Computed values

compound & space group & functional & result \\
\hline
Hf1 In2 Sc9 & P4/mmm & DFT (r2SCAN) & number of 5p electrons per indium atom in filled states 2.9; normalized first moment of the occupied In 5p projected density of states about E$_F$ -1.89 eV \\
(NH4)2TiP4O13 & P-1 & r2SCAN+rVV10 & C24 7.0 GPa; C25 2.0 GPa; C26 -8.1 GPa; C34 4.0 GPa; C35 0.5 GPa; C36 -1.3 GPa \\
Bi3 Sb1 Sr6 & P2$_1$/c & r2SCAN+rVV10 shifted to the HSE06 gap & calculated absorption onset energy minus bandgap 0.17 eV; photon energy hν at the 10 per micron onset of direct absorption 1.80 eV; direct contribution to the absorption coefficient at 589 nm 21 per μm; photovoltaic efficiency limit of a 0.5 μm film from direct optical transitions 25.2 % \\
Hf1 Ta1 Te4 & P2/m & r2SCAN+rVV10 & imaginary part of the interband dielectric function at 0.5 eV 15; imaginary part of the interband dielectric function at 0.75 eV 14; imaginary part of the interband dielectric function at 1 eV 18; imaginary part of the interband dielectric function at 1.25 eV 12; imaginary part of the interband dielectric function at 1.5 eV 7.0; imaginary part of the interband dielectric function at 2 eV 4.3 \\